Calculated properties

compound & symmetry & case & method & remark & result \\
\hline
PdSn4 & Ccce & (001) surface, 6.5 Å film & PBE & - & mean nearest-neighbour distance 2.669 Å; extent of the slab's atomic coordinates along the surface normal 4.893 Å; shortest nearest-neighbor distance 2.659 Å \\
Zr2Fe & I4/mcm & (101) surface, 6.3 Å film & PBEsol & - & mean nearest-neighbour distance 2.489 Å; extent of the slab's atomic coordinates along the surface normal 4.588 Å; shortest nearest-neighbor distance 2.449 Å \\
NbO$_{4}$Ti & Cmmm, orthorhombic & (100) facet, 13.4 Å film & PBE & - & mean nearest-neighbour distance 1.920 Å; extent of the slab's atomic coordinates along the surface normal 12.92 Å; shortest nearest-neighbor distance 1.824 Å \\
ordered Mg$_{0.5}$Zn$_{0.5}$Se & R3m, rhombohedral & (11$\bar{2}$0) facet, 8.3 Å film & PBE & - & mean nearest-neighbour distance 2.464 Å; extent of the slab's atomic coordinates along the surface normal 6.744 Å; shortest nearest-neighbor distance 2.405 Å \\
InGaSe2 & P3m1 & sheet, 3 layers & r2SCAN+D3(BJ) & - & mean nearest-neighbour distance 2.555 Å; geometric thickness (center to center of the outermost atoms) 21.63 Å; avg. interlayer spacing 8.279 Å \\
CHfN$_{2}$Zr$_{2}$ & Imm2, orthorhombic & (010) facet, 9.1 Å film & PBEsol & - & mean nearest-neighbour distance 2.194 Å; extent of the slab's atomic coordinates along the surface normal 6.931 Å; shortest nearest-neighbor distance 2.089 Å \\
Ir$_{3}$Pt & Pmmn, orthorhombic & (010) facet, 7.7 Å film & PBEsol & - & mean nearest-neighbour distance 2.652 Å; extent of the slab's atomic coordinates along the surface normal 5.761 Å; shortest nearest-neighbor distance 2.627 Å \\
Fe2SiP & Pmc21 & (010) surface, 17.7 Å film & PBEsol & doubtful & mean nearest-neighbour distance 2.211 Å; extent of the slab's atomic coordinates along the surface normal 16.73 Å; shortest nearest-neighbor distance 2.114 Å \\
alpha-AuTi3 & Pm-3m & (111) surface, 11.6 Å film & PBEsol & - & mean nearest-neighbour distance 2.811 Å; extent of the slab's atomic coordinates along the surface normal 9.247 Å; shortest nearest-neighbor distance 2.800 Å \\
PdPtF6 & R-3 & (11-20) surface, 5.3 Å film & PBE & - & mean nearest-neighbour distance 1.929 Å; extent of the slab's atomic coordinates along the surface normal 4.937 Å; shortest nearest-neighbor distance 1.873 Å \\
ordered Sn$_{0.5}$Ge$_{0.5}$S$_{0.5}$Te$_{0.5}$ & R3m, rhombohedral & (11$\bar{2}$0) facet, 4.2 Å film & PBEsol & - & mean nearest-neighbour distance 2.559 Å; extent of the slab's atomic coordinates along the surface normal 2.035 Å; shortest nearest-neighbor distance 2.412 Å \\
F$_{2}$PbS$_{2}$Zr & P4mm, tetragonal & ultrathin sheet, 1 layer & PBE+D3(BJ) & - & mean nearest-neighbour distance 2.423 Å; geometric thickness (center to center of the outermost atoms) 4.853 Å; lattice constant a 3.699 Å \\
ordered CdSe$_{0.2}$Te$_{0.8}$ & R3m, rhombohedral & (010) facet, 9.1 Å film & PBEsol & - & mean nearest-neighbour distance 2.709 Å; extent of the slab's atomic coordinates along the surface normal 7.424 Å; shortest nearest-neighbor distance 2.577 Å \\
Na3Cl2Br & P-6m2 & (11-20) surface, 8.0 Å film & PBE & - & mean nearest-neighbour distance 2.728 Å; extent of the slab's atomic coordinates along the surface normal 6.637 Å; shortest nearest-neighbor distance 2.667 Å \\
GeMoSi & I4mm, tetragonal & (110) facet, 4.6 Å film & PBE & - & mean nearest-neighbour distance 2.528 Å; extent of the slab's atomic coordinates along the surface normal 2.620 Å; shortest nearest-neighbor distance 2.472 Å \\
Ru & - & (111)-oriented film, about 13 Å thick, with Rh for the outermost Ru & LDA & - & mean nearest-neighbour distance 2.615 Å; geometric thickness (center to center of the outermost atoms) 10.71 Å; shortest interatomic distance between a substituted site and the remainder of the film 2.615 Å \\
anti-CdCl2-type Cs2O & R-3m & (11-20) surface, 18.6 Å film & r2SCAN & - & mean nearest-neighbour distance 2.768 Å; extent of the slab's atomic coordinates along the surface normal 17.13 Å; shortest nearest-neighbor distance 2.604 Å \\
BaFe$_{2}$S$_{4}$ & I4/m, tetragonal & (100) facet, 3.6 Å film & LDA & doubtful & mean nearest-neighbour distance 2.248 Å; extent of the slab's atomic coordinates along the surface normal 2.922 Å; shortest nearest-neighbor distance 2.088 Å \\
Sc2AlN3 & Cmcm & (001) surface, 6.5 Å film & LDA & - & mean nearest-neighbour distance 2.058 Å; extent of the slab's atomic coordinates along the surface normal 4.367 Å; shortest nearest-neighbor distance 1.958 Å \\
Hf2ZrC3 & P-3m1 & (10-10) surface, 11.3 Å film & PBEsol & - & mean nearest-neighbour distance 2.208 Å; extent of the slab's atomic coordinates along the surface normal 9.995 Å; shortest nearest-neighbor distance 2.117 Å \\
α-B$_{2}$Mo & P6/mmm, hexagonal & (11$\bar{2}$0) facet, 9.1 Å film & r2SCAN & - & mean nearest-neighbour distance 1.942 Å; extent of the slab's atomic coordinates along the surface normal 7.689 Å; shortest nearest-neighbor distance 1.689 Å \\
AgTi$_{2}$ & I4/mmm, tetragonal & (110) facet, 8.1 Å film & LDA & - & mean nearest-neighbour distance 2.712 Å; extent of the slab's atomic coordinates along the surface normal 5.901 Å; shortest nearest-neighbor distance 2.675 Å \\
CdSe & - & (10$\bar{1}$0)-oriented film, about 15 Å thick, with S for the outermost Se & PBEsol & - & mean nearest-neighbour distance 2.559 Å; geometric thickness (center to center of the outermost atoms) 12.55 Å; shortest interatomic distance between a substituted site and the remainder of the film 2.413 Å \\
CMo$_{2}$NTi$_{2}$ & Imm2, orthorhombic & (100) facet, 6.3 Å film & PBEsol & - & mean nearest-neighbour distance 2.014 Å; extent of the slab's atomic coordinates along the surface normal 4.507 Å; shortest nearest-neighbor distance 1.949 Å \\
PtSe$_{2}$Te$_{2}$Ti & Pm, monoclinic & ultrathin sheet, 1 layer & r2SCAN+D3(BJ) & - & mean nearest-neighbour distance 2.568 Å; geometric thickness (center to center of the outermost atoms) 3.487 Å; lattice constant a 3.719 Å; b lattice parameter 6.217 Å \\
CoFeO$_{2}$ & P4/mmm, tetragonal & (110) facet, 6.3 Å film & PBEsol & not the ground state & mean nearest-neighbour distance 2.065 Å; extent of the slab's atomic coordinates along the surface normal 4.338 Å; shortest nearest-neighbor distance 2.024 Å \\
AlGa$_{2}$PSb$_{2}$ & P3m1, trigonal & (11$\bar{2}$0) facet, 8.4 Å film & PBEsol & - & mean nearest-neighbour distance 2.497 Å; extent of the slab's atomic coordinates along the surface normal 7.222 Å; shortest nearest-neighbor distance 2.324 Å \\
TaNbAsP & Imm2 & (100) surface, 11.8 Å film & PBEsol & - & mean nearest-neighbour distance 2.493 Å; extent of the slab's atomic coordinates along the surface normal 10.38 Å; shortest nearest-neighbor distance 2.354 Å \\
hexagonal Gd$_{2}$O$_{3}$ & P$\bar{3}$m1, trigonal & (0001) facet, 17.9 Å film & PBE & - & mean nearest-neighbour distance 2.326 Å; extent of the slab's atomic coordinates along the surface normal 16.20 Å; shortest nearest-neighbor distance 2.252 Å \\
Si$_{2}$Zr$_{3}$ & P4/mbm, tetragonal & (100) facet, 10.7 Å film & PBE & - & mean nearest-neighbour distance 2.635 Å; extent of the slab's atomic coordinates along the surface normal 9.290 Å; shortest nearest-neighbor distance 2.419 Å \\
Al2CO & P-6m2 & (11-20) surface, 5.2 Å film & PBE & - & mean nearest-neighbour distance 1.943 Å; extent of the slab's atomic coordinates along the surface normal 3.686 Å; shortest nearest-neighbor distance 1.924 Å \\
I$_{2}$Pb & P6$_{3}$mc, hexagonal & ultrathin sheet, 1 layer & PBE+D3(BJ) & - & mean nearest-neighbour distance 3.245 Å; geometric thickness (center to center of the outermost atoms) 3.812 Å; lattice constant a 4.549 Å \\